DFT results

3R-MoSSe (R3m), sheet, 2 layers / TPSS (remark: doubtful) / IP 4.50 eV
wurtzite ZnS(10-10) surface, 16.4 Å slab / HSE06@PBE / IP 6.79 eV [lab value: ZnS (phase not stated): ionisation energy = 7.5 eV (photothreshold)]
CdCl2-type NiCl2 (R-3m, rhombohedral), atomically thin sheet, 2 layers thick / DFT-LDA / IP 6.36 eV
rhombohedral InBP2(11-20) surface (R3m, rhombohedral), 3.7 Å slab / RPBE / IP 5.29 eV
orthorhombic Sc2TaNbO8(010) surface (Cmmm, orthorhombic), 6.9 Å slab / DFT (PBE) / IP 7.01 eV
orthorhombic CdHgTe2(100) surface (Pmn2_1, orthorhombic), 9.2 Å slab / HSEsol / IP 5.76 eV
tetragonal YSc2InN4(100) surface (I-4m2, tetragonal), 11.6 Å slab / HSE06 hybrid DFT / IP 4.18 eV
tetragonal Ga4AlP5(100) surface (I-4m2, tetragonal), 3.9 Å slab / DFT (PBEsol) / IP 5.68 eV
monoclinic TiGe2O6(001) surface (C2, monoclinic), 17.3 Å slab / DFT-LDA / IP 8.61 eV
rock-salt NaBr (Fm-3m), (110) surface, 6.3 Å film / DFT (PBEsol) / IP 5.77 eV
monoclinic W2MoS6 (Cm, monoclinic), atomically thin sheet, 2 layers thick / optB88-vdW (remark: doubtful) / IP 5.44 eV
tetragonal InGa2Sb3(100) surface (I-4m2, tetragonal), 8.7 Å slab / DFT-LDA / IP 4.66 eV
hexagonal GaP(11-20) surface, 5.8 Å slab / DFT (PBE) / IP 5.68 eV [lab value: GaP (F-43m): ionisation energy = 6.01 eV]
rhombohedral SnSb2Te4 (R-3m, rhombohedral), atomically thin sheet, thickness 1 layer / rev-vdW-DF2 / IP 5.07 eV
γ-GaSe (R3m, rhombohedral), atomically thin sheet, 3 layers thick / r2SCAN+D4 / IP 5.53 eV [lab value: GaSe (phase not stated): ionisation energy = 5.4 eV]
GaAlNP (P3m1), (11-20) surface, 7.0 Å film / DFT (PBEsol) / IP 5.29 eV
tetragonal BaSrO2(110) surface (P4/mmm, tetragonal), 10.9 Å slab / DFT (PBE) / IP 3.05 eV
monoclinic As2Te3 (C2/m, monoclinic), atomically thin sheet, 4 layers thick / PBE+D3(BJ) / IP 4.70 eV
rock salt KF(110) surface, 5.6 Å slab / DFT (PBEsol) / IP 5.47 eV [lab value: KF (Fm-3m): ionisation energy = 10.44 eV (photoelectric threshold)]
monoclinic InGaAlN3(001) surface (P2_1, monoclinic), 4.9 Å slab / DFT (PBE) / IP 5.76 eV
InN(11-20) surface, 7.0 Å slab / DFT-LDA / IP 5.62 eV
stishovite (SiO2) (P42/mnm), (001) surface, 5.4 Å film / HSE06@PBE / IP 9.33 eV [lab value: SiO2 (amorphous): ionisation energy = 9.4 eV]
monoclinic Pt3S2Se4 (C2/m, monoclinic), atomically thin sheet, 2 layers thick / DFT-LDA / IP 5.26 eV
hexagonal K2CdZnBi2(11-20) surface (P-6m2, hexagonal), 4.8 Å slab / DFT (PBEsol) / IP 3.62 eV